Simulation summary

VTiAgSe4 in P2/m, element: Ag by r²SCAN+rVV10 => mean binding energy of the Ag -0.04 eV per atom, swelling with the Ag, against the emptied crystal 17.0 %, energy above rivals with all the Ag removed 11 meV per atom, mean binding energy of Ag -0.04 eV, energy above rivals once emptied of Ag 11 meV per atom
VTi2AgSe6 in P312, element: Ag by r²SCAN+rVV10 => mean binding energy of the Ag 0.01 eV per atom, swelling with the Ag, against the emptied crystal 12.4 %, energy above rivals with all the Ag removed 13 meV per atom, mean binding energy of Ag 0.01 eV, energy above rivals once emptied of Ag 13 meV per atom